Mg2Cd2STe3 (Cm), (010) surface, 4.4 Å film
functional: DFT (r2SCAN)
electron affinity: 3.13 eV

RhTeBr, S substituting for Br in a sheet, 1 in 12
functional: mTASK
remark: doubtful
electron affinity: 4.76 eV

Sb2S3 (P21/m), sheet, 3 layers
functional: EV93
electron affinity: 3.46 eV

CdZn3S4 (Pmn21), (010) surface, 13.4 Å film
functional: DFT (PBEsol)
electron affinity: 4.16 eV

In<sub>4</sub>Se<sub>3</sub>S, two-dimensional crystal
functional: HISS
remark: doubtful
electron affinity: 4.16 eV

Sn<sub>2</sub>PtS<sub>5</sub>Se (Cm), two-dimensional crystal, 1 monolayer
functional: HSE06+D3(BJ)
remark: doubtful
electron affinity: 4.49 eV

CdZn<sub>4</sub>Se<sub>4</sub>Te(010) surface (Imm2), 8.2 Å slab
functional: hybrid DFT (HSE06)
electron affinity: 3.59 eV

RaGa<sub>2</sub>Br<sub>6</sub> (R3), two-dimensional crystal, 4 monolayers
functional: r2SCAN+D3(BJ)
remark: doubtful
electron affinity: 3.50 eV

perovskite calcium hafnium sulfide(100) surface, 13.9 Å slab
functional: HSEsol
electron affinity: 4.09 eV

MgHgSe<sub>2</sub>(110) surface (I-42d), 8.5 Å slab
functional: DFT (r2SCAN)
electron affinity: 4.21 eV

K<sub>2</sub>PbSeTe(010) surface (P2<sub>1</sub>/m), 11.3 Å slab
functional: DFT (PBEsol)
electron affinity: 2.63 eV

MgCd4O5, (001) film, about 9 Å thick
functional: HSE12s
remark: doubtful: this k-mesh is coarse for a metal
electron affinity: 3.74 eV